DFT results

half-Heusler LuNiSb [F4̄3m, No. 216] / DFT-r2SCAN / calculated direct gap E_g,dir 1.337 eV
δ′-dititanium nitride(110), d_slab = 5.8 Å / DFT-PBEsol / electronic DOS in a window of about ±0.2 eV centered on the Fermi energy 0.991 states/eV per atom
Y2O3 [R-3c] / DFT-PBE / lattice constant a 5.792 Å / c 15.15 Å / D_calc 5.110 g/cm^3 / ⟨d_NN⟩ 2.240 Å / shortest interatomic distance 2.240 Å [measured: Y2O3 (cubic, Ia-3): density 5 g/cm³]
orthorhombic lanthanum scandium oxide(100), d_slab = 11.5 Å / DFT-PBEsol / surface energy 1.15 J/m²
Ge3Si3N8 [Pm], Al substituting for Ge (site 2 of 3), 1 in 6 / PBE+D3 (remark: doubtful) / total spin moment m_s of the cell 0.081 Bohr magnetons / largest atomic spin magnetic moment 0.148 Bohr magnetons
As2 Mo1 Nb1 [P2₁/m, No. 11] / PET-MAD-S 1.6 (machine-learned potential) / enthalpy of formation -0.50 eV atom⁻¹
rock-salt TiN [Fm-3m], (001) surface, 10.5 Å film / DFT-PBE (remark: doubtful: it includes the strain energy of another functional's geometry) / surface energy 1.14 J/m²
face-centered cubic platinum, neutral interstitial O atom (Oᵢ), supercell size: 27 atoms, reference: pure elements / PW91 (remark: doubtful: it includes the strain energy of another functional's geometry) / ΔE_f 2.50 eV
Al3 As5 Ga2 [Cm, No. 8], neutral interstitial F atom (Fᵢ), 30-atom simulation cell / DFT-r2SCAN / maximum host-atom displacement 0.419 Å
Mo1 S2 Se2 Ta1 [P3m1, No. 156], neutral antisite Se on the S sublattice (Se_S) (next to 3 Ta), supercell size: 24 atoms, reference: pure elements / PET-OMAD-S (machine-learned potential) (remark: doubtful: it includes the strain energy of another functional's geometry) / ΔE_f 0.54 eV
C1 N1 Nb1 Zr1(110) [P4/mmm, No. 123], d_slab = 9.0 Å / DFT-PBEsol / ⟨d_NN⟩ 2.155 Å / vertical distance between the film's topmost and bottommost nuclei 6.866 Å / shortest interatomic distance 2.018 Å
CuAu-ordered AlGaAs₂ [P4̄m2, No. 115] / DFT-PBE / atomic volume 23.7 Å³/atom
As5 Ga2 In3(112̄0) [Cm, No. 8], d_slab = 6.3 Å / DFT-PBEsol / surface energy 0.59 J/m²
w-BN [P63mc], (11-20) surface, 5.1 Å film / DFT-r2SCAN / calculated band-gap energy 4.56 eV [measured: bulk BN (hexagonal, P63/mmc): band gap 5.97 eV (single crystal)]
lithium iodide, film, in (001) orientation,, ~15 Å thick, outermost Li replaced by Ag / r²SCAN+rVV10 / E_vac − E_VBM 5.19 eV
Sc3InN4 [C2/m], (010) surface, 8.1 Å film / DFT-PBE / E_vac − E_VBM 3.78 eV
FeCo3B2 [Fmm2] / DFT-r2SCAN / electronic DOS in a window of about ±0.4 eV centered on the Fermi energy 0.551 states/eV per atom / spin polarization around the Fermi energy -56.49 % / largest atomic spin magnetic moment 2.633 Bohr magnetons
B1 columbium carbide(001), d_slab = 17.9 Å / DFT-PBE / ⟨d_NN⟩ 2.203 Å / vertical distance between the film's topmost and bottommost nuclei 15.82 Å / shortest interatomic distance 2.095 Å
In3 O6 Sc1 [R3, No. 146] / SevenNet-0+D3(BJ) (machine-learned potential) / bulk modulus K 161 GPa
InAlN2, (11-20) film, about 8 Å thick (on the ordered crystal's own axes), with Y for the outermost In / DFT-PBEsol / E_vac − E_VBM 3.68 eV
Si2 Ti1 Zr1(100) [Pmn2₁, No. 31], d_slab = 3.7 Å / DFT (LDA) (remark: doubtful: it includes the strain energy of another functional's geometry) / surface energy 2.25 J/m²
lead monotelluride, film, in (001) orientation,, thickness t ≈ 10 Å / DFT-HSE06 / conduction band minimum below the vacuum level 3.52 eV
Re1 S1 Te1 [I4̄m2, No. 119], neutral S-site vacancy (V_S), 24-atom simulation cell / DFT-PBE / average outward displacement of the defect's nearest neighbors -0.026 Å / maximum host-atom displacement 0.061 Å
Mo3Sn [P63/mmc], (0001) surface, 9.3 Å film / DFT-PBE / WF 4.53 eV
Ca3 Mg8 Sr1 [P3m1, No. 156] / DFT-PBEsol / enthalpy of formation -0.11 eV atom⁻¹
VSiC2 [R3m], (11-20) surface, 9.2 Å film / DFT-PBEsol / ⟨d_NN⟩ 1.861 Å / vertical distance between the film's topmost and bottommost nuclei 7.763 Å / shortest interatomic distance 1.796 Å
ZrTa [Cmmm] / EAM (force field) / atomic volume 20.3 Å³/atom
In2PBr [Pmn21], (100) surface, 4.1 Å film / DFT-PBEsol / E_vac − E_VBM 5.23 eV
HfSSe [P-3m1], P substituting for S, 1 in 8 / DFT-PBE (remark: doubtful) / total spin moment m_s of the cell 0.134 Bohr magnetons / largest atomic spin magnetic moment 0.037 Bohr magnetons
As1 Ga5 Sb4(010) [Cm, No. 8], d_slab = 8.5 Å / DFT (LDA) / E_vac − E_VBM 4.68 eV
Hf1 O12 Sr4 Ti2 Zr1 [Pmm2, No. 25] / DFT-PBE (remark: doubtful) / directional harmonic mean hole mass ⟨1/m_h*⟩⁻¹ 1.400 m_e
Ag1 Cu1(001) [C2/m, No. 12], d_slab = 17.2 Å / vdW-DF-C09 / electronic DOS in a window of about ±0.2 eV centered on the Fermi energy 0.290 states/eV per atom